DFT results

When the (001) surface of MoPd12 (Im-3) (11.0 Å film) is calculated with WC (remark: doubtful: it includes the strain energy of another functional's geometry), the specific surface energy is 2.06 J/m^2.
When V_Se[0] (site 2 of 2) in Pt2S2Se4Ti (P-3m1) (36-atom host supercell) is calculated with r²SCAN, the near-Fermi-level density of states (DOS, window half-width ≈ 0.4 eV) is 0.344 states/eV per atom.
We ran AM05 on a neutral Ti interstitial in HfTiAsP (P63mc) (32-atom cell) and found that its near-Fermi-level density of states (DOS, window half-width ≈ 0.4 eV) is 0.417 states/eV per atom.
When Ir2RhAl4 (P2/m) is calculated with PET-MAD-S 1.6 (machine-learned potential), the shear sound speed (polycrystalline) is 2.793 km/s and the Θ_D (elastic) is 378.8 K.